substitutionally Nb-doped MgZnO2 (Pmc21, 12.5% of Mg sites, 2.6×10²¹ cm⁻³), ordered alloy, periodic array of neutral dopants, at the undoped r2SCAN lattice, no spin-orbit coupling by TASK on r2SCAN geometries (remark: the same calculation in HSE06 missed its lab check) => a-axis optical effective mass of the pure host with the Fermi level rigidly shifted to give the same electron density 0.585 m0, b-axis optical mass m*_opt (undoped host, rigid bands, same electron concentration) 0.621 m0, rigid-band optical mass m*_opt along c of the undoped crystal at matched electron density 0.593 m0
MgZnO2 (Pmc21) with F on 6.25% of the O sites (2.6×10²¹ cm⁻³), ordered alloy, periodic array of neutral dopants, site beside 2 Mg and 2 Zn, at the undoped r2SCAN lattice, site symmetry m, no spin-orbit coupling by LAK on r2SCAN geometries (remark: the same calculation in HSE06 missed its lab check; another form is close in energy, and other methods may prefer it) => a-axis optical effective mass of the pure host with the Fermi level rigidly shifted to give the same electron density 0.587 m0, b-axis optical mass m*_opt (undoped host, rigid bands, same electron concentration) 0.606 m0, rigid-band optical mass m*_opt along c of the undoped crystal at matched electron density 0.596 m0
Ta-doped β-Ga2O3 (C2/m, 4.17% of Ga sites substituted, 1.6×10²¹ cm⁻³), periodic array of neutral dopants, site beside 6 O, at the undoped r2SCAN lattice, site symmetry m, no spin-orbit coupling by TASK on r2SCAN geometries (remark: the same calculation in HSE06 missed its lab check; dopant states pin the Fermi level, so the carrier count is an estimate) => a-axis optical effective mass of the pure host with the Fermi level rigidly shifted to give the same electron density 0.478 m0, b-axis optical mass m*_opt (undoped host, rigid bands, same electron concentration) 0.452 m0, conductivity effective mass normal to a and b for the undoped host with rigid bands filled to the same electron concentration 0.447 m0
β polymorph of Ga2O3 (C2/m) with 6.3×10²⁰ titanium atoms per cm³ in place of 1.67% of its gallium atoms, periodic array of neutral dopants, site beside 6 O, at the undoped r2SCAN lattice, no spin-orbit coupling by r²SCAN (remark: the same calculation in HSE06 missed its lab check; dopant states pin the Fermi level, so the carrier count is an estimate) => a-axis optical effective mass of the pure host with the Fermi level rigidly shifted to give the same electron density 0.309 m0, b-axis optical mass m*_opt (undoped host, rigid bands, same electron concentration) 0.309 m0, conductivity effective mass normal to a and b for the undoped host with rigid bands filled to the same electron concentration 0.297 m0
Ce-doped MgZnO2 (Pmc2₁) with 3.12% of the Zn sites replaced by Ce (6.6×10²⁰ cm⁻³), ordered alloy, periodic array of neutral dopants, at the undoped r2SCAN lattice, no spin-orbit coupling by TASK on r2SCAN geometries (remark: the same calculation in HSE06 missed its lab check) => a-axis optical effective mass of the pure host with the Fermi level rigidly shifted to give the same electron density 0.446 m0, b-axis optical mass m*_opt (undoped host, rigid bands, same electron concentration) 0.473 m0, rigid-band optical mass m*_opt along c of the undoped crystal at matched electron density 0.458 m0
Mo-doped MgZnO2 (Pmc2₁) with 3.12% of the Mg sites replaced by Mo (6.6×10²⁰ cm⁻³), ordered alloy, periodic array of neutral dopants, at the undoped r2SCAN lattice, site symmetry 1, no spin-orbit coupling by LAK on r2SCAN geometries (remark: the same calculation in HSE06 missed its lab check; another form is close in energy, and other methods may prefer it) => a-axis optical effective mass of the pure host with the Fermi level rigidly shifted to give the same electron density 0.432 m0, b-axis optical mass m*_opt (undoped host, rigid bands, same electron concentration) 0.449 m0, rigid-band optical mass m*_opt along c of the undoped crystal at matched electron density 0.442 m0